First-principles data

Pd2NiI6 (C2/m) | r2SCAN+U+rVV10 | sizes of spin moments (with spin-orbit coupling, Ni) 1.50 μB
NpScO3 (Pnma) | r2SCAN+U | sizes of spin moments (with spin-orbit coupling, Np) 3.25 μB
Na2LiUCl6 (R3) | r2SCAN+U | sizes of spin moments (with spin-orbit coupling, U) 2.61 μB | net spin moment (with spin-orbit coupling) 2.90 μB per formula unit
Ir3MnLa2Ge4 (P-4m2) | r2SCAN | sizes of spin moments (with spin-orbit coupling, Mn) 3.68 μB
Ir3Rh12Cr (P4/mmm) | r2SCAN | sizes of spin moments (with spin-orbit coupling, Cr) 2.70 μB | net spin moment (with spin-orbit coupling) 1.30 μB per formula unit
Zn4Pt15Mn (P4/mmm) | r2SCAN | sizes of spin moments (with spin-orbit coupling, Mn) 4.01 μB | net spin moment (with spin-orbit coupling) 4.20 μB per formula unit
Fe3CoPt6 (P21/m) | r2SCAN | sizes of spin moments (with spin-orbit coupling, Co) 2.22 μB | sizes of spin moments (with spin-orbit coupling, Pt) 0.42 μB | net spin moment (with spin-orbit coupling) 14.35 μB per formula unit
Ac2MoSbO8 (P-1) | r2SCAN+U | sizes of spin moments (with spin-orbit coupling, Mo) 0.51 μB
Pt3IrNi2 (Cmmm) | r2SCAN | sizes of spin moments (with spin-orbit coupling, Ir) 0.23 μB | sizes of spin moments (with spin-orbit coupling, Pt) 0.26 μB | net spin moment (with spin-orbit coupling) 2.57 μB per formula unit
NpK2Se3 (C2/m) | r2SCAN+rVV10 | sizes of spin moments (with spin-orbit coupling, Np) 2.90 μB
PuTl2I4Br2 (C2/m) | r2SCAN+rVV10 | sizes of spin moments (with spin-orbit coupling, Pu) 3.91 μB | net spin moment (with spin-orbit coupling) 3.90 μB per formula unit
PuSbOS2 (P21/m) | r2SCAN+rVV10 | sizes of spin moments (with spin-orbit coupling, Pu) 4.00 μB | net spin moment (with spin-orbit coupling) 4.62 μB per formula unit
Ti3Ta2Mn3 (Immm) | r2SCAN | sizes of spin moments (with spin-orbit coupling, Ti) 0.90 μB | sizes of spin moments (with spin-orbit coupling, Ta) 0.24 μB | net spin moment (with spin-orbit coupling) 3.34 μB per formula unit
Eu6NpO12 (R-3) | r2SCAN | sizes of spin moments (with spin-orbit coupling, Eu) 5.92 μB | sizes of spin moments (with spin-orbit coupling, Np) 0.96 μB | sizes of spin moments (with spin-orbit coupling, O) 0.11 μB | net spin moment (with spin-orbit coupling) 36.78 μB per formula unit
KPb2CrBr8 (P2/m) | r2SCAN+U+rVV10 | sizes of spin moments (with spin-orbit coupling, Cr) 2.93 μB
FeNb14Ta (P4/mmm) | r2SCAN | sizes of spin moments (with spin-orbit coupling, Fe) 2.39 μB | net spin moment (with spin-orbit coupling) 0.98 μB per formula unit
RaYbAgSe3 (Cmcm) | r2SCAN+rVV10 | sizes of spin moments (with spin-orbit coupling, Yb) 0.50 μB
Ba2CuWO6 (C2/m) | r2SCAN | sizes of spin moments (with spin-orbit coupling, Cu) 0.65 μB
Ra2Cu2PaSe5 (C2/m) | r2SCAN+rVV10 | sizes of spin moments (with spin-orbit coupling, Pa) 0.72 μB
CrHfAs2 (P-3m1) | r2SCAN | sizes of spin moments (with spin-orbit coupling, Cr) 3.05 μB
Pt5Pd2Ni5 (C2/m) | r2SCAN | sizes of spin moments (with spin-orbit coupling, Ni) 0.96 μB | sizes of spin moments (with spin-orbit coupling, Pd) 0.29 μB | sizes of spin moments (with spin-orbit coupling, Pt) 0.38 μB | net spin moment (with spin-orbit coupling) 6.83 μB per formula unit
LaAmN2 (R-3m) | r2SCAN | sizes of spin moments (with spin-orbit coupling, Am) 5.30 μB | sizes of spin moments (with spin-orbit coupling, N) 0.22 μB | net spin moment (with spin-orbit coupling) 5.76 μB per formula unit
CuAgTl2Cl6 (I4/mmm) | r2SCAN+U+rVV10 | sizes of spin moments (with spin-orbit coupling, Cu) 0.32 μB
Pt6NiV (P4/mmm) | r2SCAN | sizes of spin moments (with spin-orbit coupling, V) 1.35 μB | sizes of spin moments (with spin-orbit coupling, Ni) 1.03 μB